Calculated properties

Formula & Symmetry & Functional & Result & measured \\
\hline
rutile SnO2 & P42/mnm & r2SCAN+rVV10 & calculated density 6.95 g/cm^3; decomposition energy ΔE$_d$ (compound minus competing phases) -548 meV atom⁻¹; E$_{coh}$ 5.01 eV atom⁻¹ & density 6.95 g/cm³ (298 K), cohesive energy 1381.1 kJ/mol (atomisation enthalpy at 298 K) \\
PtTl$_2$ & No. 140 & r2SCAN+rVV10 & calculated density 15.16 g/cm^3; decomposition energy ΔE$_d$ (compound minus competing phases) 14 meV atom⁻¹; E$_{coh}$ 3.72 eV atom⁻¹; DOS at E$_F$ 0.36 per eV per atom & - \\
CuLuS$_2$ & No. 156 & r2SCAN meta-GGA & magnetic moment per atom 0.00 μ_B/atom & - \\
ScHf2ZrN5 & Cmcm & r2SCAN meta-GGA & ΔE$_f$ -1.92 eV atom⁻¹ & - \\
La$_2$NS & No. 227 & r2SCAN meta-GGA & incompressibility 102 GPa & - \\
KCu3Co4Mn2O12 & P321 & r2SCAN+U & calculated smallest valence-to-conduction band separation at the same k-point 2.07 eV & - \\
Al$_7$Co$_8$Zn & No. 221 & r2SCAN meta-GGA & incompressibility 167 GPa & - \\
CuRaRh & No. 74 & DFT (PBEsol) & shear modulus 25 GPa; Young's modulus 67 GPa & - \\